Computed values

compound  symmetry  theory  ⟨q$_{Bader}$⟩(Ba) [e]  ⟨q$_{Bader}$⟩(Sr) [e]  ⟨q$_{Bader}$⟩(Bi) [e]
trigonal Ba$_{2}$SrBi$_{2}$  P$\bar{3}$m1  r2SCAN+rVV10  1.21  1.37  -1.90